Calculated properties

Q: What does GGA-PBE give for ordered Ga₀.₂₅Al₀.₇₅Sb (R3m) ((0001) in-plane biaxial strain of +0.75%)?
A: The strain normal to the (0001) plane is -0.367 %.